DFT results

Q: What does r²SCAN give for N on the O site (site 4 of 4) in NaFeSO$_4$F in P$\bar{1}$ (1/16 substitution)?
A: The substitution energy is 3.15 eV.

Q: What does vdW-DF-cx give for Pt on the Zn site in rock-salt zinc oxide (1/27 substitution) (remark: doubtful: it includes the strain energy of another functional's geometry)?
A: The substitution energy is 4.21 eV.

Task: estimate the r²SCAN result for Pd on the Pt site (next to 12 Pt) in Ru$_2$Pt$_3$ in R$\bar{3}$m (1/21 substitution).
Answer: substitution energy -0.10 eV

Q: What does r²SCAN+D4 give for Zn on the In site (site 7 of 8) in In$_8$Te$_3$Se$_3$S$_2$ in Pm (1/16 substitution)?
A: The substitution energy is 0.74 eV.

Q: What does LDA give for As substituting for Sn in GeSi2C2Sn in P63mc (1 in 8) (remark: doubtful: it includes the strain energy of another functional's geometry)?
A: The substitution energy is 1.42 eV.

Task: estimate the GGA-PBEsol result for Co substituting for Ir in MnIrPtGa in I-4m2 (1 in 8).
Answer: substitution energy 0.43 eV

Q: What does GGA-PBEsol give for Sr on the K site (3-fold site) in K$_7$NbAs$_4$ in Pmn2$_1$ (1/14 substitution)?
A: The substitution energy is -0.12 eV.

Task: estimate the HSE06 result for Ir on the Pt site in L12 Pt$_3$In in Pm$\bar{3}$m (1/24 substitution).
Answer: substitution energy 0.92 eV

Q: What does HSE06 give for Sb on the Te site in Cd$_2$HgSeTe$_2$ in C2 (1/8 substitution) (remark: doubtful: it includes the strain energy of another functional's geometry)?
A: The substitution energy is 1.50 eV.

Task: estimate the HSE06 result for Au on the Pt site in LaIrPtGa$_2$ in Cmme (1/6 substitution) (remark: doubtful: it includes the strain energy of another functional's geometry).
Answer: substitution energy 1.14 eV

Q: What does r²SCAN give for In on the Al site (next to 6 Al, 6 Ni and 2 Pt) in PtNi$_2$Al$_3$ in Pmmm (1/12 substitution)?
A: The substitution energy is 1.45 eV.

Task: estimate the rVV10 result for Se on the Ag site in AgNCO in P2$_1$/m (1/8 substitution).
Answer: substitution energy 1.48 eV